r²SCAN predicts that ordered Mg0.5Zn0.5Zr3 (Pm-3) has an electrons per atom (filled shells, Zr 4d) of 3.3, a band centre from the Fermi level (filled shells, Zr 4d) of -1.14 eV, an electrons per atom (filled shells, Zn 3d) of 9.9 and a band centre from the Fermi level (filled shells, Zn 3d) of -6.79 eV. r²SCAN+U predicts that PuGaK2Br6 (P21/c) has an electrons per atom (filled shells, K 3p) of 6.0, a band centre from the valence band top (filled shells, K 3p) of -13.12 eV, an electrons per atom (filled shells, Ga 4s) of 1.9, a band centre from the valence band top (filled shells, Ga 4s) of -3.15 eV, an electrons per atom (filled shells, Ga 4p) of 0.9 and an electrons per atom (filled shells, Pu 6d) of 1.9.